Simulation summary

crystal, space group, system, method, remark, result, experiment
Ga, Cmce, "(010) surface, 3.9 Å film", DFT-PBE, -, surface energy 0.6 J/m², Ga (Cmce): mean surface energy = 0.77 J/m² (293 K)
GeSiC, C2/m, "Ga_{Si} center, with 8.33% gallium", DFT-PBE, -, lattice parameter a 11.49 Å; b lattice parameter 3.390 Å; cell length c 5.026 Å; mean separation between the doped site and its nearest neighbour (NN) 2.036 Å; change in average atomic volume 0.259 %, -
GeSb2S2Te2, -, "S_{Te}× center (next to 3 Sb) in a sheet, 28-atom supercell, elemental reference states", DFT-PBEsol, doubtful: it includes the strain energy of another functional's geometry, formation enthalpy -0.2 eV, -
MgZnSiO4, I212121, -, DFT-PBEsol, -, calculated maximum gap around the Fermi energy 3.382 eV; calculated energy separation between the highest filled and lowest empty states 3.382 eV, -
SnSi5, P3m1, "P_{Si} center (site 2 of 5), substituted fraction x = 1/20", DFT (LDA), -, substitution energy E_sub 0.3 eV, -
orthorhombic SnTi3, -, "(001) surface, 9.5 Å thick film", DFT-PBE, -, work function Φ 4.3 eV, -
Ru3Fe, P63/mmc, "(0001) surface, 8.3 Å thick film", RPBE, doubtful, electronic DOS in a window of about ±0.2 eV centered on the Fermi energy 1.338 states/eV per atom, -
Ge, -, "(111) surface, slab thickness 9.8 Å, H-passivated", DFT (LDA), -, calculated E_g^dir 0.658 eV, -
Bi2Te2Se, -, "Bi_{Se}× center in a sheet, supercell of 35 atoms", revPBE, -, work function Φ 5.0 eV, -
Cs4Sn3PbI12, I4/m, -, PET-MAD-S 1.6 (machine-learned potential), -, K_0 16 GPa, -
ordered Hf0.6Zr0.4N, C2/m, "(100) surface, 18.6 Å thick film", DFT-PBE, -, electronic DOS in a window of about ±0.2 eV centered on the Fermi energy 0.330 states/eV per atom, -
FeMn, P4/mmm, "(101) surface, 7.9 Å thick film", WC, doubtful, electronic DOS in a window of about ±0.2 eV centered on the Fermi energy 1.358 states/eV per atom, -
HfTiCrN3, I4mm, -, DFT-PBEsol, -, formation energy from the elements -1.5 eV per atom, -
SrSnP, -, "(001) film, about 9 Å thick (on the ordered crystal's own axes)", HSEsol, -, calculated band gap 0.0 eV, -
ordered Ge0.8Si0.2, C2/m, "(001) surface, slab thickness 16.5 Å, H-passivated", HSE06@PBE, -, E_vac − E_CBM 3.5 eV, -
Ti2ZrN3, P-3m1, -, optB88-vdW, -, electronic DOS in a window of about ±0.4 eV centered on the Fermi energy 0.384 states/eV per atom, -